First-principles data

VSi2 (space group P6222, No. 180), C40 structure, uniaxial tension along [10-10], all other stress components relaxed / DFT-r2SCAN / E_strain at tensile strain ε = 1% 1.5 meV per atom / E_strain at tensile strain ε = 2.5% 8.6 meV per atom / E_strain at tensile strain ε = 5% 31.6 meV per atom / E_strain at tensile strain ε = 7.5% 65.4 meV per atom / E_strain at tensile strain ε = 10% 107.1 meV per atom / E_strain at tensile strain ε = 12.5% 154.0 meV per atom